{"compound": "RhIn2", "space_group": "No. 225", "system": "(110) slab, 11.1 Å thin film", "method": "r²SCAN", "density of states within about 0.2 eV of the Fermi level [states/eV per atom]": 0.492}
{"compound": "MoSi2 (molybdenum disilicide)", "system": "(101)-oriented slab, approximately 12 Å thick, with Ge on the outermost Si sites", "method": "TM", "density of states within about 0.2 eV of the Fermi level [states/eV per atom]": 0.484}
{"compound": "CaRuGa2", "space_group": "No. 62", "system": "(100) slab, 11.0 Å thin film", "method": "r2SCAN+SOC", "density of states within about 0.2 eV of the Fermi level [states/eV per atom]": 0.474}
{"compound": "Ca2Bi3", "space_group": "C2/m", "method": "r²SCAN", "density of states within about 0.2 eV of the Fermi level [states/eV per atom]": 0.440}
{"compound": "ε-Ti2N", "space_group": "P42/mnm", "system": "(110) surface, 3.5 Å film", "method": "HSE06", "density of states within about 0.2 eV of the Fermi level [states/eV per atom]": 0.635}
{"compound": "RhPtCu2", "space_group": "No. 160", "system": "(11-20) slab, 4.0 Å thin film", "method": "r²SCAN", "density of states within about 0.2 eV of the Fermi level [states/eV per atom]": 1.259}
{"compound": "YbCr2Si2", "space_group": "No. 139", "system": "(100) slab, 7.4 Å thin film", "method": "PBEsol+SOC", "remark": "doubtful; 4f moments left out", "density of states within about 0.2 eV of the Fermi level [states/eV per atom]": 0.912, "largest spin moment on one atom [μB]": 2.109, "largest orbital moment on one atom, in size [μB]": 0.022}
{"compound": "VMoN2", "space_group": "No. 187", "system": "(11-20) slab, 5.6 Å thin film", "method": "r²SCAN", "density of states within about 0.2 eV of the Fermi level [states/eV per atom]": 0.663}
{"compound": "MnFe2Ge", "space_group": "No. 216", "method": "GGA-PBEsol", "density of states within about 0.2 eV of the Fermi level [states/eV per atom]": 1.098, "mean Fermi velocity [10⁵ m/s]": 1.664, "spin polarisation near the Fermi level [%]": 47.07, "shear modulus (Hill average) [GPa]": 102.5, "Young's modulus (Hill average) [GPa]": 267.8, "elastic constant C11 [GPa]": 305.9}
{"compound": "YSc2PtGa3Ge2", "space_group": "No. 38", "system": "(010) slab, 17.8 Å thin film", "method": "optB88-vdW", "density of states within about 0.2 eV of the Fermi level [states/eV per atom]": 0.369}
{"compound": "MgY2Sc", "system": "(110)-oriented slab, approximately 7 Å thick, with Cd on the outermost Mg sites", "method": "GGA-PBEsol", "density of states within about 0.2 eV of the Fermi level [states/eV per atom]": 1.735}
{"compound": "Ti5RhSb2", "space_group": "No. 140", "system": "(101) slab, 9.2 Å thin film", "method": "GGA-PBEsol", "density of states within about 0.2 eV of the Fermi level [states/eV per atom]": 1.337}
{"compound": "Mg2Eu", "system": "(10-10)-oriented slab, approximately 11 Å thick, with Y on the outermost Eu sites", "method": "HSE06", "density of states within about 0.2 eV of the Fermi level [states/eV per atom]": 0.702, "spin polarisation near the Fermi level [%]": 8.54, "largest spin moment on one atom [μB]": 7.147}
{"compound": "RhCoP", "space_group": "No. 129", "system": "(100) slab, 3.5 Å thin film", "method": "GGA-PBEsol", "density of states within about 0.2 eV of the Fermi level [states/eV per atom]": 1.002, "spin polarisation near the Fermi level [%]": -43.94, "largest spin moment on one atom [μB]": 0.721}
{"compound": "La6GeSe5", "space_group": "No. 12", "system": "(010) slab, 12.8 Å thin film", "method": "r2SCAN+SOC", "density of states within about 0.2 eV of the Fermi level [states/eV per atom]": 0.554}
{"compound": "Sr4RhAg", "space_group": "C2/c", "system": "(010) surface, 14.4 Å film", "method": "GGA-PBEsol", "density of states within about 0.2 eV of the Fermi level [states/eV per atom]": 0.679}
{"compound": "LaScNi2Sn2", "space_group": "No. 164", "system": "(10-10) slab, 15.3 Å thin film", "method": "HSE03", "density of states within about 0.2 eV of the Fermi level [states/eV per atom]": 0.498}
{"compound": "ordered TaW4.5Mo0.5", "space_group": "No. 164", "system": "(10-10) slab, 7.8 Å thin film", "method": "HSE06", "density of states within about 0.2 eV of the Fermi level [states/eV per atom]": 0.505}
{"compound": "Y5GaAl4", "space_group": "P4/mmm", "system": "(101) surface, 10.5 Å film", "method": "HISS", "density of states within about 0.2 eV of the Fermi level [states/eV per atom]": 0.411}
{"compound": "La2Ni2In", "space_group": "No. 127", "system": "(100) slab, 11.3 Å thin film", "method": "WC", "density of states within about 0.2 eV of the Fermi level [states/eV per atom]": 0.795}
{"compound": "Zr2Ir6B", "space_group": "No. 225", "system": "(111) slab, 18.6 Å thin film", "method": "r2SCAN+SOC", "density of states within about 0.2 eV of the Fermi level [states/eV per atom]": 0.391}
{"compound": "CoAgAl2", "space_group": "No. 119", "system": "(100) slab, 7.3 Å thin film", "method": "r²SCAN", "density of states within about 0.2 eV of the Fermi level [states/eV per atom]": 0.581}
{"compound": "Sn3Te", "space_group": "P4/mmm", "system": "(110) surface, 9.2 Å film", "method": "LDA", "remark": "doubtful", "density of states within about 0.2 eV of the Fermi level [states/eV per atom]": 0.533}
{"compound": "V4CrIr5", "space_group": "No. 123", "system": "(101) slab, 10.7 Å thin film", "method": "r2SCAN-L", "density of states within about 0.2 eV of the Fermi level [states/eV per atom]": 0.981}
{"compound": "YAu4Sn", "space_group": "P4/mmm", "system": "(101) surface, 13.5 Å film", "method": "GGA-PBEsol", "density of states within about 0.2 eV of the Fermi level [states/eV per atom]": 0.386}
{"compound": "Y7Pd2S2", "system": "(010) film, about 15 Å thick (on the ordered crystal's own axes)", "method": "GGA-PBEsol", "density of states within about 0.2 eV of the Fermi level [states/eV per atom]": 1.096}
{"compound": "Sr2PtSn6", "space_group": "No. 164", "system": "(0001) slab, 12.0 Å thin film", "method": "v2-sregTM", "remark": "doubtful", "density of states within about 0.2 eV of the Fermi level [states/eV per atom]": 0.554}
{"compound": "Ca3Ni2Sn4", "space_group": "No. 12", "system": "(010) slab, 6.8 Å thin film", "method": "r²SCAN", "density of states within about 0.2 eV of the Fermi level [states/eV per atom]": 0.561}
{"compound": "La2AgCu", "system": "(110)-oriented slab, approximately 8 Å thick, with Li on the outermost Ag sites", "method": "HSE06", "density of states within about 0.2 eV of the Fermi level [states/eV per atom]": 0.784}
{"compound": "Ag3Cu2", "space_group": "No. 129", "system": "(101) slab, 5.6 Å thin film", "method": "HSE12", "density of states within about 0.2 eV of the Fermi level [states/eV per atom]": 0.211}
{"compound": "VPd5Au2", "space_group": "No. 139", "method": "HSE06", "density of states within about 0.2 eV of the Fermi level [states/eV per atom]": 0.363}
{"compound": "RhPt5", "system": "(100)-oriented slab, approximately 10 Å thick", "method": "GGA-PBEsol", "density of states within about 0.2 eV of the Fermi level [states/eV per atom]": 1.810}